1. Cs5GdO4 (R3): DFT-PBE ρ_calc 4.45 g/cm³, energy relative to competing phases 56 meV atom⁻¹, crystal binding energy relative to isolated atoms 3.54 eV/atom
2. NaKTe (Pnma, no. 62): DFT-PBE ρ_calc 3.01 g/cm³, energy relative to competing phases -27 meV atom⁻¹, crystal binding energy relative to isolated atoms 2.47 eV/atom
3. LiBaInP2 (P2/m): DFT-PBE ρ_calc 4.24 g/cm³, crystal binding energy relative to isolated atoms 3.32 eV/atom
4. Hf3Y2Lu2O12 (P-1, no. 2): DFT-PBE ρ_calc 8.33 g/cm³, energy relative to competing phases -2 meV atom⁻¹, crystal binding energy relative to isolated atoms 7.40 eV/atom
5. CuAgB2Se4 (I-4, no. 82): DFT-r2SCAN ρ_calc 5.85 g/cm³
6. NaOCN (Cm, no. 8): DFT-r2SCAN ρ_calc 1.96 g/cm³, crystal binding energy relative to isolated atoms 5.12 eV/atom
7. Np2AsTe (R-3m, no. 166): DFT-PBE ρ_calc 10.23 g/cm³, energy relative to competing phases -17 meV atom⁻¹, crystal binding energy relative to isolated atoms 4.62 eV/atom, electronic density of states at the Fermi level N(EF) 2.56 per eV per atom
8. CrB-type CoY: DFT-PBE ρ_calc 5.99 g/cm³, energy relative to competing phases -14 meV atom⁻¹, crystal binding energy relative to isolated atoms 4.80 eV/atom, electronic density of states at the Fermi level N(EF) 0.55 per eV per atom
9. SnK2As2S6 (P-3, no. 147): r2SCAN+rVV10 ρ_calc 3.23 g/cm³, energy relative to competing phases -30 meV atom⁻¹, crystal binding energy relative to isolated atoms 3.46 eV/atom; vs experiment: SnK2As2S6 (phase not stated): density = 3.18 g/cm³ (calculated from X-ray cell)
10. BaRh2B2 (I4/mmm): DFT-PBE ρ_calc 6.86 g/cm³, energy relative to competing phases -43 meV atom⁻¹, crystal binding energy relative to isolated atoms 5.66 eV/atom, electronic density of states at the Fermi level N(EF) 0.23 per eV per atom
11. AlLi3S3 (Cmc21, no. 36): r2SCAN+rVV10 ρ_calc 1.91 g/cm³, crystal binding energy relative to isolated atoms 3.99 eV/atom
12. β-GaO2H: r2SCAN+D4 ρ_calc 5.47 g/cm³, energy relative to competing phases 11 meV atom⁻¹; vs experiment: GaO2H (orthorhombic, Pnma): density = 5.23 g/cm³ (298 K)
13. Sn2MgY2 (P4/mbm, no. 127): DFT-r2SCAN ρ_calc 5.53 g/cm³, energy relative to competing phases 14 meV atom⁻¹, crystal binding energy relative to isolated atoms 4.03 eV/atom, electronic density of states at the Fermi level N(EF) 0.30 per eV per atom
14. BaCu2GeP3 (P42/mmc): DFT-r2SCAN ρ_calc 5.10 g/cm³, energy relative to competing phases 59 meV atom⁻¹, crystal binding energy relative to isolated atoms 3.88 eV/atom, electronic density of states at the Fermi level N(EF) 0.26 per eV per atom
15. AuAgNa2S2 (C2/c, no. 15): DFT-r2SCAN ρ_calc 5.02 g/cm³, energy relative to competing phases 1 meV atom⁻¹, crystal binding energy relative to isolated atoms 3.16 eV/atom
16. UCoBa2O6 (Fm-3m, no. 225): r2SCAN+U ρ_calc 7.50 g/cm³, energy relative to competing phases -17 meV atom⁻¹
17. EuBaCs2I6 (R3, no. 146): DFT-PBE ρ_calc 3.74 g/cm³, energy relative to competing phases 8 meV atom⁻¹, crystal binding energy relative to isolated atoms 2.98 eV/atom
18. Al3PtSc2 (R-3m, no. 166): DFT-r2SCAN ρ_calc 5.87 g/cm³, crystal binding energy relative to isolated atoms 4.96 eV/atom, electronic density of states at the Fermi level N(EF) 0.666 per eV per atom
19. spinel Cu2GeO4: DFT-PBEsol ρ_calc 5.74 g/cm³
20. Nd2CuO4-type PdLa2O4: DFT-r2SCAN ρ_calc 7.16 g/cm³, energy relative to competing phases 43 meV atom⁻¹, crystal binding energy relative to isolated atoms 6.15 eV/atom; vs experiment: density = 7.177 g/cm³ (powder, X-ray)
21. BaAg2In2 (I4/mmm): DFT-PBE ρ_calc 6.85 g/cm³, energy relative to competing phases 13 meV atom⁻¹, crystal binding energy relative to isolated atoms 2.61 eV/atom, electronic density of states at the Fermi level N(EF) 0.51 per eV per atom
22. Ni10LaCa (P-4m2, no. 115): DFT-r2SCAN ρ_calc 7.81 g/cm³, energy relative to competing phases 184 meV atom⁻¹, crystal binding energy relative to isolated atoms 4.35 eV/atom, electronic density of states at the Fermi level N(EF) 0.93 per eV per atom
23. CsCl-type CuZr, NM calculation: DFT-r2SCAN ρ_calc 7.46 g/cm³, crystal binding energy relative to isolated atoms 4.88 eV/atom, electronic density of states at the Fermi level N(EF) 1.522 per eV per atom; vs experiment: CuZr (amorphous): density = 7.3 g/cm³
24. CaLi2H4 (Cmmm, no. 65): DFT-r2SCAN ρ_calc 1.26 g/cm³